First-principles data

Crystal; Case; Theory; Remark; Enthalpy of solution from the pure element [eV]
CrB-type zirconium monosilicide; dilute Sb solute; DFT-r2SCAN; "it replaces Si; with a chemical potential of -1.24 eV for the replaced atom"; 0.50
beta-tantalum heminitride; dilute O_N; DFT-r2SCAN; with a chemical potential of -3.08 eV for the replaced atom; -3.40
AlB2-type manganese diboride; dilute Si solute; DFT-r2SCAN; "it replaces B; with a chemical potential of -0.08 eV for the replaced atom"; 3.01
A15 triniobium germanide; dilute Ta solute; DFT-r2SCAN; "it replaces Ge; with a chemical potential of -1.53 eV for the replaced atom"; -0.98